When a t-HfO₂ (101) slab in vacuum (P42/nmc, 8 cation layers) (pristine surface, indexed using lattice parameters 3.6, 3.6 and 5.2 Å) is calculated with PBEsol on r2SCAN+rVV10 geometries (remark: not checked against measurements), the surface energy σ (mean of both faces) is 1.24 J/m^2, the energy measured from that of the bulk P21/c monoclinic structure is 351.3 meV per cation, the energy of the parent bulk crystal relative to the bulk monoclinic (P21/c) phase is 134.8 meV per cation and the absolute vacuum-level difference between the two surfaces is 0.00 eV.